Computed values

formula  space group  case  theory  result
tetragonal CaPb2SnTe4  P4/mmm  +2.4% equibiaxial strain in (001), other strain components zero  r2SCAN  strain energy per atom 13.30 meV/atom; mean in-plane stress σ_∥ (positive = tensile) 2.444 GPa
orthorhombic AuClRb2  Cmcm  -2.4% [010] uniaxial strain  PET-OMAD-S (machine-learned potential)  strain energy per atom 1.512 meV/atom; axial stress under uniaxial loading (tensile positive) -0.607 GPa
antiperovskite NSbSr3  -  -1% (001) biaxial strain  GAM  strain energy per atom 2.364 meV/atom; mean in-plane stress σ_∥ (positive = tensile) -0.971 GPa
β-GaS  P63/mmc  -2.25% uniaxial strain along [0001], other dimensions held  r2SCAN+D3(BJ)  strain energy per atom 1.429 meV/atom; axial stress under uniaxial loading (tensile positive) -0.812 GPa
tetragonal O3W  P-421m  -0.75% (100) biaxial strain  PBEsol  strain energy per atom 0.135 meV/atom; mean in-plane stress σ_∥ (positive = tensile) -0.491 GPa
Mg2CdZnO4  P-4m2  +3% biaxial strain in the (001) plane, other dimensions held  SCAN  strain energy per atom 18.33 meV/atom; mean in-plane stress σ_∥ (positive = tensile) 7.317 GPa
orthorhombic ordered Mg0.75Zn0.25O  Pmmm  -3% [010] uniaxial strain  PBEsol  strain energy per atom 7.056 meV/atom; axial stress under uniaxial loading (tensile positive) -8.016 GPa
orthorhombic AsGa2InSb2  Imm2  +4.5% [001] uniaxial strain  vdW-DF-C09  strain energy per atom 9.694 meV/atom; axial stress under uniaxial loading (tensile positive) 2.476 GPa
rhombohedral ordered Cd0.25Zn0.75S0.75Se0.25  R3m  +1.5% [0001]/[11-20] shear strain  vdW-DF-cx  strain energy per atom 0.293 meV/atom; τ 0.273 GPa
monoclinic Cl2PtS2  C2/m  uniaxial ε_[010] = +2.4%, ε_⊥ = 0  rVV10  strain energy per atom 4.475 meV/atom; axial stress under uniaxial loading (tensile positive) 2.739 GPa
In3AlN4  P-43m  -1% biaxial strain in the (001) plane  r2SCAN+rVV10  strain energy per atom 1.621 meV/atom; mean in-plane stress σ_∥ (positive = tensile) -1.771 GPa
orthorhombic CdO6PtSn2  Cmmm  +1.5% [001] uniaxial strain  MACE-MPA-0 (machine-learned potential)  strain energy per atom 1.567 meV/atom; axial stress under uniaxial loading (tensile positive) 2.529 GPa